crystal	symmetry	case	functional	defect's formation energy in mid-gap, under the growth that favours it [eV]	mid-gap cost of interstitial Ag from its element [eV]
beta-Ga2O3	C2/m	interstitial silver atom (Ag_i)	the study of a defect (r2SCAN, against HSE06's band edges)	3.77	3.77